{"formula": "FePt2Ni", "sg": "P4/mmm", "case": "+1% biaxial strain in the (001) plane, other dimensions held", "xc": "DFT (LDA)", "calculated VBM–CBM gap [eV]": 0.0}
{"formula": "tetragonal ZnHg2CdTe4", "sg": "P-4m2, #115", "case": "(110) in-plane biaxial strain of -1%", "xc": "evGW0@r2SCAN", "calculated min. direct gap [eV]": 0.757}